First-principles data

| compound | space group | method | remark | energy of mixing from SrCaAg6 and SrCaMg6 in the Pmm2 structure [meV/atom] |
|---|---|---|---|---|
| SrCaMg4Ag2 | Pmm2 | HSE06 hybrid DFT | doubtful: it includes the strain energy of another functional's geometry | -73.60 |